Simulation summary

PtPdMg2 in C2/m, #12 / PBE / DOS within ~0.2 eV of E_F 0.401 states/eV per atom / Fermi-surface average of v_F 7.272 10⁵ m/s
TaMo in Cmmm, #65 / PBE / DOS within ~0.2 eV of E_F 0.732 states/eV per atom / Fermi-surface average of v_F 6.400 10⁵ m/s
HfSeTe in P3m1, #156, sheet, 1 ML / LDA / DOS within ~0.2 eV of E_F 0.238 states/eV per atom
C49 titanium disilicide (100) surface, 5.3 Å thick / r2SCAN / DOS within ~0.2 eV of E_F 0.710 states/eV per atom
AgPb, (110) film, about 13 Å thick / PBE / DOS within ~0.2 eV of E_F 0.410 states/eV per atom
corundum-type titanium(III) oxide (0001) surface, 9.3 Å thick / PBE / DOS within ~0.2 eV of E_F 1.064 states/eV per atom
AuAg (11-20) surface in P-6m2, #187, 8.6 Å thick / PBE (remark: doubtful) / DOS within ~0.2 eV of E_F 0.346 states/eV per atom
ordered W0.5Mo0.5Si2 (100) surface in C2/m, #12, 3.9 Å thick / LDA / DOS within ~0.2 eV of E_F 1.172 states/eV per atom
MnCo in P-6m2, (11-20) surface, 7.3 Å film / PBEsol (remark: doubtful) / DOS within ~0.2 eV of E_F 2.013 states/eV per atom
MgZn, (100) film, about 8 Å thick ({11-20} on the underlying hexagonal axes), with In for the outermost Mg / AM05 / DOS within ~0.2 eV of E_F 0.333 states/eV per atom
FeB-type titanium monosilicide (010) surface in Pnma, #62, 9.1 Å thick / LDA / DOS within ~0.2 eV of E_F 0.610 states/eV per atom
ordered W0.5Mo0.5 (100) surface in Cmmm, #65, 4.7 Å thick / PBE / DOS within ~0.2 eV of E_F 1.975 states/eV per atom
W2MoGeSi5 in Cm, #8 / PBEsol / DOS within ~0.2 eV of E_F 0.095 states/eV per atom
AuAg2 (0001) surface in P-3m1, #164, 14.5 Å thick / r2SCAN / DOS within ~0.2 eV of E_F 0.280 states/eV per atom
LiCdO2 in R-3m, (11-20) surface, 6.4 Å film / vdW-DF-C09 / DOS within ~0.2 eV of E_F 0.784 states/eV per atom
TlPb in R-3m, (11-20) surface, 8.6 Å film / LDA / DOS within ~0.2 eV of E_F 0.565 states/eV per atom